Calculated properties

PET-OMat-S+D3(BJ) (machine-learned potential) gives LaScBr₄Cl₂ (Pm) (+0.75% strain applied along the [001] axis) an energy relative to the unstrained cell of 0.065 meV/atom and a uniaxial stress, positive in tension of 0.097 GPa.